Calculated properties

Within RPBE on rescaled r2SCAN geometries, the bound Br–vacancy pair, with the vacancy on the Al site, in cubic rhodium aluminide (Pm-3m, no. 221) (8 Rh and 6 Al around the bromine atom) (remark: not checked against measurements; the small cell strains the interstitial, raising its energy) is found to have a binding energy Eb between the vacancy and the Br interstitial (zero-point vibrations omitted, positive if binding is favourable) of 5.33 eV and a Br–vacancy binding energy (relative to interstitial Br, positive for attraction, with r2SCAN ZPE correction) of 5.35 eV.

Vacancy-trapped bromine in cubic palladium (Fm-3m, no. 225) (Br in 12-fold Pd coordination) was studied in RPBE on rescaled r2SCAN geometries (remark: not checked against measurements; run without spin, though r2SCAN would give the crystal moments; the small cell strains the interstitial, raising its energy), where its binding energy Eb between the vacancy and the Br interstitial (zero-point vibrations omitted, positive if binding is favourable) equals 3.60 eV and its Br–vacancy binding energy (relative to interstitial Br, positive for attraction, with r2SCAN ZPE correction) equals 3.64 eV.